First-principles data

DFT-PBE run on NiBrI (space group R3m) finished: effective mass of electrons = 2.10 mₑ
rev-vdW-DF2 run on ScInN2 (space group Cmmm) finished: effective mass of electrons = 0.17 mₑ
DFT-PBEsol run on lead tin sulfide (PbSnS2), isolated sheet finished: effective mass of electrons = 0.20 mₑ
DFT-PBEsol run on Al3As4Ga3P2 (space group P3m1), +2.25% shear deformation between [1-100] and [0001] (remark: doubtful) finished: effective mass of electrons = 0.10 mₑ
DFT-PBEsol run on ClCsIK (space group P4/mmm), at a pressure of 0.5 GPa finished: effective mass of electrons = 0.40 mₑ
DFT-r2SCAN run on Sc2InAl3N6 (space group Cm), -4.5% biaxial strain in the (001) plane, other dimensions held finished: effective mass of electrons = 0.54 mₑ
DFT-r2SCAN run on lead strontium titanium oxide (PbSrTi2O6) (space group P4/mmm) (remark: doubtful) finished: effective mass of electrons = 0.66 mₑ
DFT-PBEsol run on ferroelectric orthorhombic hafnium oxide, uniaxial strain ε = -2% along [100] finished: effective mass of electrons = 1.92 mₑ
DFT (LDA) run on zirconium titanium oxide (ZrTi3O8) (space group Cm), +2.4% (100) biaxial strain finished: effective mass of electrons = 2.23 mₑ
LAK run on potassium scandium tin oxide (KScSn2O6) (space group Pmm2) finished: effective mass of electrons = 0.33 mₑ
DFT (LDA) run on vanadium pentoxide (space group Pmmn), uniaxial strain ε = +2% along [100] finished: effective mass of electrons = 2.13 mₑ
DFT (LDA) run on thallium tin selenide (Tl2SnSe3) (space group P-1) finished: effective mass of electrons = 0.25 mₑ